DFT results

When the F dopant at the O site of amorphous Ga-Zn-O with cation ratio Ga:Zn = 1:2 (at an O site originally bonded to Ga at 1.85 Å, Zn at 2.01 Å, Zn at 2.01 Å, Zn at 2.10 Å, Fermi level at the conduction band minimum, against ½F2 and ½O2) is calculated with HISS (remark: a learned potential made the glass; not checked against measurements; one site in one model; may include the glass's own relaxation), the formation energy (charge +1) is 0.32 eV and the formation energy (charge -1) is -0.31 eV.